First-principles data

Compound & Space group & Case & Functional & Calculated direct gap E$_{g}$,dir [eV] \\
\hline
C4H7BrINSe2 & Cc & on the lattice of C4H7BrINS2 & HSE06 hybrid DFT & 3.425 \\
Hf2TiSiO8 & P2/m & - & HSE06 hybrid DFT & 3.835 \\
Zn2HfSe4 & I-42m & - & GW (G0W0 from HSE06) & 3.219 \\
SnGe4S3Te2 & I4mm & - & DFT-LDA & 0.351 \\